Simulation summary

When an O atom (bonded to 4 In; 3.16 Å from the defect) at interstitial H (charge +1; as a hydroxyl; nearest metals In at 2.5 Å, In at 2.6 Å, In at 2.7 Å, In at 2.7 Å and In at 2.7 Å) in amorphous In2O3 is calculated with r2SCAN meta-GGA (remark: such values missed their lab check; a learned potential made the glass; the sign means little, as η is near 1), the C_Q(¹⁷O) is 2.29 MHz and the EFG tensor asymmetry is 0.91.